Computed values

According to rev-vdW-DF2, a neutral vacancy on the zinc sublattice (site 1 of 3) in Ba2AgZn4Ge3 [#115] (40-atom supercell, referenced to the pure elements) (remark: doubtful: it includes the strain energy of another functional's geometry) has an E_f of 0.79 eV.
According to GGA-PBEsol, a neutral Rh vacancy in LaYRh2Ge4 [C2/m] (32-atom cell, from the pure elements) has an E_f of 2.44 eV.
At the r²SCAN level, a neutral vacancy on the aluminum sublattice (site 4 of 5) in MoRuCoAl9 [#1] (36-atom supercell, referenced to the pure elements) (remark: doubtful) shows an E_f of 1.39 eV.
According to optPBE-vdW, a neutral Co-on-Ge antisite (site 3 of 3) in Co8Ge5Si3 [R3] (32-atom cell, from the pure elements) (remark: doubtful: it includes the strain energy of another functional's geometry) has an E_f of 0.77 eV.
According to PET-OMat-S (machine-learned potential), a neutral boron interstitial defect in MoCrPt14 [#123] (32-atom supercell, referenced to the pure elements) has an E_f of 0.17 eV.
At the HSE06+D3(BJ) level, a neutral Te-on-Bi antisite (site 1 of 2) in InBi4Te7 [P-3m1] (36-atom cell, from the pure elements) (remark: doubtful: it includes the strain energy of another functional's geometry) shows an E_f of 1.04 eV.
At the r²SCAN level, a neutral vacancy on the selenium sublattice (site 4 of 6) in Pt4SSe6Te [#8] (24-atom supercell, referenced to the pure elements) (remark: doubtful: it includes the strain energy of another functional's geometry) shows an E_f of 1.65 eV.
At the optB88-vdW level, a neutral vacancy on the aluminum sublattice (next to 4 Ag and 8 Al) in Ag3Al5 [#10] (32-atom cell, Ag-rich growth conditions) (remark: doubtful: it includes the strain energy of another functional's geometry) shows an E_f of 0.35 eV.